First-principles data

Formula; System; Theory; Remark; Result
amorphous gallium-zinc oxide (1:1 Ga:Zn); "O atom (bonded to 2 Ga and 2 Zn; 2.73 Å from the defect) at an O vacancy (charge +2; the missing O was bonded to 4 Zn; nearest metals Zn at 1.8 Å, Zn at 2.1 Å, Zn at 2.4 Å, Zn at 2.5 Å and Ga at 3.0 Å)"; DFT-r2SCAN; "such values missed their lab check; a learned potential made the glass"; "¹⁷O quadrupolar coupling constant C_Q 3.08 MHz; electric-field-gradient (EFG) asymmetry η 0.27"
amorphous oxide with a metal composition of In:Ga:Zn = 2:1:1; "O atom (bonded to 1 In, 1 Ga and 1 Zn; 3.14 Å from the defect) at interstitial H (charge -1; as H on metal; nearest metals In at 1.8 Å, In at 2.7 Å, Zn at 2.8 Å, Zn at 2.9 Å and Zn at 3.5 Å)"; HSE06 on r2SCAN geometries; "such values missed their lab check; a learned potential made the glass; usually not the lowest form at this charge; the sign means little, as η is near 1"; ¹⁷O quadrupolar coupling constant C_Q -5.24 MHz
amorphous In-Ga oxide (In:Ga = 1:2); O atom (bonded to 3 In and 1 Ga at 1.87 to 2.28 Å), defect-free, quenched sample 5; LAK on r2SCAN geometries; "such values missed their lab check; a learned potential made the glass"; ¹⁷O quadrupolar coupling constant C_Q 2.48 MHz
amorphous oxide with a metal composition of In:Ga:Zn = 1:3:6; "O atom (bonded to 2 Ga and 2 Zn; 3.25 Å from the defect) at an O vacancy (charge +2; the missing O was bonded to 4 Zn; nearest metals Zn at 2.1 Å, Zn at 2.6 Å, Zn at 2.8 Å, Zn at 2.9 Å and Ga at 3.5 Å)"; DFT-r2SCAN; "such values missed their lab check; a learned potential made the glass"; "¹⁷O quadrupolar coupling constant C_Q 3.25 MHz; electric-field-gradient (EFG) asymmetry η 0.71"
amorphous oxide with a metal composition of In:Ga:Zn = 3:1:1; "O atom (bonded to 3 In and 1 Ga; 3.15 Å from the defect) at interstitial H (charge -1; as H on metal; nearest metals In at 1.7 Å, Ga at 2.4 Å, Ga at 2.9 Å, In at 2.9 Å and In at 3.2 Å)"; DFT-r2SCAN; "such values missed their lab check; a learned potential made the glass; usually not the lowest form at this charge; the sign means little, as η is near 1"; "¹⁷O quadrupolar coupling constant C_Q -1.74 MHz; electric-field-gradient (EFG) asymmetry η 0.97"
amorphous oxide with a metal composition of In:Ga:Zn = 1:4:1; "O atom (bonded to 3 Ga; 3.57 Å from the defect) at interstitial H (charge -1; as H on metal; nearest metals Ga at 1.7 Å, Zn at 1.8 Å, Ga at 2.8 Å, Ga at 3.0 Å and Ga at 3.1 Å)"; HSE06 on r2SCAN geometries; "such values missed their lab check; a learned potential made the glass; usually not the lowest form at this charge"; ¹⁷O quadrupolar coupling constant C_Q 5.84 MHz
amorphous oxide with a metal composition of In:Ga:Zn = 3:2:1; "O atom (bonded to 3 In and 1 Zn; 3.65 Å from the defect) at interstitial H (charge +1; as a hydroxyl; nearest metals In at 2.6 Å, In at 2.6 Å, Ga at 2.6 Å, Ga at 2.7 Å and In at 3.0 Å)"; DFT-r2SCAN; "such values missed their lab check; a learned potential made the glass"; "¹⁷O quadrupolar coupling constant C_Q -1.52 MHz; electric-field-gradient (EFG) asymmetry η 0.73"
amorphous In-Ga-Zn oxide (In:Ga:Zn = 4:1:1); "O atom (bonded to 4 In; 2.27 Å from the defect) at an O vacancy (charge +2; the missing O was bonded to 4 In; nearest metals In at 2.0 Å, In at 2.6 Å, In at 2.6 Å, In at 2.7 Å and In at 3.6 Å)"; HSE06 on r2SCAN geometries; "such values missed their lab check; a learned potential made the glass; includes a lasting rearrangement of the glass; the sign means little, as η is near 1"; ¹⁷O quadrupolar coupling constant C_Q -1.11 MHz
amorphous oxide with a metal composition of In:Ga:Zn = 10:1:1; "O atom (bonded to 2 In and 1 Zn; 3.76 Å from the defect) at an O vacancy (charge 0; the missing O was bonded to 2 In and 1 Ga; nearest metals Ga at 1.5 Å, In at 1.6 Å, In at 2.3 Å, In at 3.2 Å and In at 3.5 Å)"; LAK on r2SCAN geometries; "such values missed their lab check; a learned potential made the glass"; ¹⁷O quadrupolar coupling constant C_Q 3.61 MHz
Ga2O3 in the amorphous phase; O atom (bonded to 3 Ga at 1.82 to 2.16 Å), quenched, defect-free, sample ID 5; r2SCAN with semicore states; "such values missed their lab check; a learned potential made the glass"; ¹⁷O quadrupolar coupling constant C_Q -4.93 MHz
amorphous indium-gallium oxide (3:1 In:Ga); "O atom (bonded to 4 In; 3.13 Å from the defect) at an O vacancy holding one H (charge +1; as H on metal; the missing O was bonded to 3 In and 1 Ga; nearest metals In at 2.0 Å, In at 2.4 Å, Ga at 2.5 Å, In at 2.6 Å and In at 2.8 Å)"; HSE06 on r2SCAN geometries; "such values missed their lab check; a learned potential made the glass; includes a lasting rearrangement of the glass; the sign means little, as η is near 1"; ¹⁷O quadrupolar coupling constant C_Q -2.11 MHz
amorphous indium-gallium oxide (1:5 In:Ga); "O atom (bonded to 3 Ga; 3.07 Å from the defect) at an O vacancy (charge +2; the missing O was bonded to 3 Ga; nearest metals Ga at 1.9 Å, Ga at 1.9 Å, Ga at 2.0 Å, Ga at 3.5 Å and Ga at 3.6 Å)"; LAK on r2SCAN geometries; "such values missed their lab check; a learned potential made the glass"; ¹⁷O quadrupolar coupling constant C_Q 5.80 MHz